Simulation summary

r²SCAN run on zirconium tantalum nitride (Zr7Ta2N9) (Fm-3m, cubic) finished: mean atomic volume = 11.7 A^3/atom